Compound, Symmetry, System, Functional, Result
Mn5Si3-type Zr5Si3, -, "tantalum atom occupying a zirconium lattice site (Ta_{Zr}) (8-fold site), 1-in-20 replacement", hybrid DFT (HSE06), electronic density of states near the Fermi level (within about 0.4 eV) 0.376 states/eV per atom
SnGe6Si, Cm, "neutral Sn vacancy (next to 2 Ge and 2 Si), 32-atom cell", HISS, electronic density of states near the Fermi level (within about 0.4 eV) 0.105 states/eV per atom
ScPd5Si, "P4/mmm, No. 123", "neutral palladium monovacancy (V_{Pd}) (12-fold site), 28-atom simulation cell", N12, electronic density of states near the Fermi level (within about 0.4 eV) 0.220 states/eV per atom
Sr4PtPd5P6, "Immm, No. 71", "neutral palladium monovacancy (V_{Pd}) (site 3 of 3), 32-atom simulation cell", DFT (PBEsol), electronic density of states near the Fermi level (within about 0.4 eV) 0.366 states/eV per atom
SrTaNiAs2, "F222, No. 22", -, DFT (PBEsol), electronic density of states near the Fermi level (within about 0.4 eV) 0.712 states/eV per atom; modulus of rigidity (Hill average) 27.76 GPa; modulus of elasticity (Hill average) 74.60 GPa; Poisson's ratio (Voigt–Reuss–Hill average) 0.344; polycrystalline longitudinal sound velocity 3.838 km s⁻¹; vt (polycrystal) 1.873 km s⁻¹
HfGaS, P4/nmm, "neutral Ga vacancy, 24-atom cell", BEEF-vdW, electronic density of states near the Fermi level (within about 0.4 eV) 0.340 states/eV per atom
HfZrNbS6, -, sheet, r2SCAN+SOC, electronic density of states near the Fermi level (within about 0.4 eV) 0.474 states/eV per atom
Nb2RhAl3, P63/mmc, -, MS0, electronic density of states near the Fermi level (within about 0.4 eV) 0.552 states/eV per atom